| Crystal | Symmetry | Theory | % change in a per 1% change in cell volume | Δb/b (%) per 1% ΔV/V | Percent c-axis strain at 1% volumetric strain |
|---|---|---|---|---|---|
| SrHf(PO4)2 | C2/m | r2SCAN | 0.55 | 0.10 | 0.34 |
| Rb2MgH4 | Pnma | r2SCAN | 0.23 | 0.38 | 0.38 |